Simulation summary

NiIr₃B₃ (R3̄) / DFT (r2SCAN) / density ρ: 14.46 g/cm^3 / signed distance to the hull of all other phases (positive above): 50 meV/atom / E_coh per atom: 6.59 eV/atom / density of states at the Fermi energy: 0.38 per eV per atom
galena (PbS) (Fm-3m) / optB86b-vdW / density ρ: 7.52 g/cm^3 / signed distance to the hull of all other phases (positive above): -315 meV/atom [observed: density = 7.61 g/cm³ (298 K)]
spinel Er₂CdS₄ / r2SCAN+rVV10 / density ρ: 5.57 g/cm^3 / signed distance to the hull of all other phases (positive above): -8 meV/atom [observed: density = 5.41 g/cm³ (spinel, experimental)]
Sc₆IrO₁₂ (R3̄) / DFT (r2SCAN) / density ρ: 5.06 g/cm^3 / signed distance to the hull of all other phases (positive above): 4 meV/atom / E_coh per atom: 6.63 eV/atom
OsSi₁₅B₈P₈ (C2) / DFT (r2SCAN) / density ρ: 3.23 g/cm^3 / E_coh per atom: 4.98 eV/atom
Mg₂Al₂Te₂Se₃ (P3̄m1) / r2SCAN+rVV10 / density ρ: 4.22 g/cm^3 / signed distance to the hull of all other phases (positive above): 3 meV/atom / E_coh per atom: 3.73 eV/atom
Ca7Ni12VO32 (P1) / r2SCAN+U / density ρ: 4.49 g/cm^3 / signed distance to the hull of all other phases (positive above): 80 meV/atom
Pb3Si2O7 (R-3c) / DFT (r2SCAN) / density ρ: 6.72 g/cm^3 / signed distance to the hull of all other phases (positive above): -1 meV/atom / E_coh per atom: 5.33 eV/atom [observed: density = 6840 kg/m³]
CaPd₃ (Pm3̄m) / DFT (r2SCAN) / density ρ: 8.74 g/cm^3 / signed distance to the hull of all other phases (positive above): 49 meV/atom / E_coh per atom: 4.12 eV/atom / density of states at the Fermi energy: 0.72 per eV per atom
Ba8As5Cl (I-4) / r2SCAN+rVV10 / density ρ: 5.15 g/cm^3 / signed distance to the hull of all other phases (positive above): -35 meV/atom / E_coh per atom: 4.04 eV/atom
I-phase copper(I) tetrathiomolybdate / r2SCAN+rVV10 / density ρ: 4.02 g/cm^3 / signed distance to the hull of all other phases (positive above): 69 meV/atom / E_coh per atom: 4.32 eV/atom
Tb₄Se₅ (I4/m) / r2SCAN+rVV10 / density ρ: 7.35 g/cm^3 / signed distance to the hull of all other phases (positive above): 8 meV/atom / density of states at the Fermi energy: 0.32 per eV per atom
Hf₃ZrC₄ (Pm3̄m) / r2SCAN+rVV10 / density ρ: 11.15 g/cm^3 / signed distance to the hull of all other phases (positive above): 4 meV/atom / E_coh per atom: 8.21 eV/atom / density of states at the Fermi energy: 0.12 per eV per atom
spinel zinc gallate (Fd3̄m) / DFT (r2SCAN) / density ρ: 6.18 g/cm^3 / signed distance to the hull of all other phases (positive above): -54 meV/atom / E_coh per atom: 4.66 eV/atom [observed: density = 6.17 g/cm³ (spinel, single crystal)]
ZrW7Si16O48 (C2) / r2SCAN+U / density ρ: 4.82 g/cm^3 / signed distance to the hull of all other phases (positive above): 82 meV/atom
Zn2NiTa2O8 (C2/c) / r2SCAN+U / density ρ: 7.83 g/cm^3 / signed distance to the hull of all other phases (positive above): 9 meV/atom
V₁₆Se₁₅S (Fmm2) / DFT (r2SCAN) / density ρ: 5.77 g/cm^3 / signed distance to the hull of all other phases (positive above): 6 meV/atom / E_coh per atom: 4.68 eV/atom
Sc₈Ti₉TaB₃₆ (R3̄m) / DFT (r2SCAN) / density ρ: 4.57 g/cm^3 / signed distance to the hull of all other phases (positive above): 2 meV/atom / E_coh per atom: 6.67 eV/atom / density of states at the Fermi energy: 0.21 per eV per atom
Mg6Zn7 (R-3m) / DFT (r2SCAN) / density ρ: 4.49 g/cm^3 / signed distance to the hull of all other phases (positive above): 17 meV/atom / E_coh per atom: 1.70 eV/atom / density of states at the Fermi energy: 0.29 per eV per atom
Ni₅Ga₆ (P3̄m1) / DFT (r2SCAN) / density ρ: 8.46 g/cm^3 / signed distance to the hull of all other phases (positive above): 35 meV/atom / E_coh per atom: 4.04 eV/atom / density of states at the Fermi energy: 0.37 per eV per atom
zirconium monoboride (ZrB) (R3̄m) / r2SCAN+rVV10 / density ρ: 6.13 g/cm^3 / signed distance to the hull of all other phases (positive above): 40 meV/atom / E_coh per atom: 6.91 eV/atom / density of states at the Fermi energy: 0.30 per eV per atom [observed: ZrB (NaCl type, Fm-3m): density = 6.5 g/cm³]
Cs₃Sr₂F₇ (I4/mmm) / DFT (r2SCAN) / density ρ: 4.27 g/cm^3 / signed distance to the hull of all other phases (positive above): 18 meV/atom / E_coh per atom: 4.51 eV/atom
HfZr4C5 (R-3m) / DFT (r2SCAN) / density ρ: 7.73 g/cm^3 / signed distance to the hull of all other phases (positive above): 2 meV/atom / E_coh per atom: 7.74 eV/atom / density of states at the Fermi energy: 0.13 per eV per atom
Ca₂Ti₂O₅Br₂ (I4/mmm) / r2SCAN+rVV10 / density ρ: 3.76 g/cm^3 / signed distance to the hull of all other phases (positive above): 19 meV/atom / E_coh per atom: 5.98 eV/atom
tetragonal thallium indium ditelluride (I4/mcm) / DFT (r2SCAN) / density ρ: 7.26 g/cm^3 / E_coh per atom: 2.43 eV/atom / density of states at the Fermi energy: 0.199 per eV per atom
UZrC2 (R-3m) / DFT (LDA) / density ρ: 10.89 g/cm^3 / signed distance to the hull of all other phases (positive above): 39 meV/atom / density of states at the Fermi energy: 0.67 per eV per atom
Ni₈GeSi₇ (P1̄) / DFT (r2SCAN) / density ρ: 6.35 g/cm^3 / signed distance to the hull of all other phases (positive above): 12 meV/atom / E_coh per atom: 5.06 eV/atom / density of states at the Fermi energy: 0.26 per eV per atom
SrInAs (P4/nmm) / DFT (r2SCAN) / density ρ: 4.99 g/cm^3 / signed distance to the hull of all other phases (positive above): 63 meV/atom / E_coh per atom: 3.25 eV/atom / density of states at the Fermi energy: 0.24 per eV per atom
La₂OSe₂ (P2₁/c) / DFT (r2SCAN) / density ρ: 6.05 g/cm^3 / signed distance to the hull of all other phases (positive above): -4 meV/atom / E_coh per atom: 6.03 eV/atom
Sc₂N (Fd3̄m) / DFT (r2SCAN) / density ρ: 3.62 g/cm^3 / signed distance to the hull of all other phases (positive above): 46 meV/atom / E_coh per atom: 5.70 eV/atom / density of states at the Fermi energy: 0.70 per eV per atom
Pd2CuAl (Fm-3m) / DFT (r2SCAN) / density ρ: 9.28 g/cm^3 / signed distance to the hull of all other phases (positive above): 13 meV/atom / E_coh per atom: 4.55 eV/atom / density of states at the Fermi energy: 0.39 per eV per atom
B2 ZrPd / DFT (r2SCAN) / density ρ: 8.82 g/cm^3 / signed distance to the hull of all other phases (positive above): 103 meV/atom / E_coh per atom: 5.47 eV/atom / density of states at the Fermi energy: 1.08 per eV per atom